We ran r²SCAN on the Ga$_{2}$AlAs$_{3}$(010) surface [Imm2, No. 44] (18.1 Å film) (remark: doubtful: it includes the strain energy of another functional's geometry) and found that its surface energy is 0.71 J/m2.
When the PbSnS$_{2}$(10$\bar{1}$0) surface [R$\bar{3}$m, No. 166] (7.3 Å film) is calculated with GGA-PBE, the surface energy is 0.23 J/m2.
We ran BLYP on the LiRh$_{2}$As(110) surface [Fm$\bar{3}$m, No. 225] (6.2 Å film) and found that its surface energy is 0.67 J/m2.
When the (11$\bar{2}$0) face of CdAs$_{2}$O$_{6}$ (cadmium metaarsenate) [P$\bar{3}$1m, No. 162] (4.9 Å film) is calculated with GGA-PBEsol, the surface energy is 0.84 J/m2.
We ran GGA-PBE on the ZrPtSi(010) surface [Pnma, No. 62] (7.8 Å film) and found that its surface energy is 2.25 J/m2.
When the (11-20) surface of MgZnO2 [R3m] (6.4 Å film) is calculated with MACE-MPA-0 (machine-learned potential), the surface energy is 1.14 J/m2.
We ran rVV10 on the (001) surface of rock-salt ZrC [Fm-3m] (4.7 Å film) (remark: doubtful: it includes the strain energy of another functional's geometry) and found that its surface energy is 1.86 J/m2. In experiments on ZrC (Fm-3m), the mean surface energy is 0.9 J/m².
We ran GGA-PBE on the cubic titanium(II) hydride(110) surface (10.9 Å film) and found that its surface energy is 1.63 J/m2.
We ran MACE-MPA-0+D3(BJ) (machine-learned potential) on the SrCaTi$_{2}$O$_{6}$(100) surface [I$\bar{4}$2m, No. 121] (10.9 Å film) and found that its surface energy is 1.27 J/m2.
We ran GGA-PBEsol on the PtNi$_{3}$Al$_{4}$(100) surface [Cmmm, No. 65] (5.8 Å film) and found that its surface energy is 2.30 J/m2.
We ran GGA-PBEsol on the CdCrSe$_{2}$(11$\bar{2}$0) surface [R3m, No. 160] (6.2 Å film) and found that its surface energy is 0.42 J/m2.
We ran GGA-PBEsol on the hcp hafnium metal(10$\bar{1}$0) surface [P6$_{3}$/mmc, No. 194] (8.2 Å film) and found that its surface energy is 2.03 J/m2.
We ran MEAM (force field) on the (111) face of Co (cobalt metal) [Fm$\bar{3}$m, No. 225] (8.0 Å film) and found that its surface energy is 2.09 J/m2. Experiment gives Co (Fm-3m) a mean surface energy of 1.95 J/m² (solid-vapour, near melting point).
When the CsCl-type nickel monoaluminide(110) surface (10.2 Å film) is calculated with GGA-PBEsol (remark: doubtful: it includes the strain energy of another functional's geometry), the surface energy is 1.84 J/m2.
When the (001) surface of MoAl12 [Im-3] (3.8 Å film) is calculated with GGA-PBEsol, the surface energy is 1.38 J/m2.
When the Al$_{2}$Cu(100) surface [C2/m, No. 12] (8.0 Å film) is calculated with PET-MAD-S 1.6 (machine-learned potential), the surface energy is 1.26 J/m2.